Simulation summary

compound; space group; case; functional; V/N [Å^3/atom]
orthorhombic Ca₂SnSb; Amm2, orthorhombic; +0.8% biaxial strain parallel to (010); LDA; 28.2